BiPSe₂S₂ (space group P1̄) / r2SCAN+D4 / theoretical density 4.87 g/cm3 / energy relative to competing phases 3 meV atom⁻¹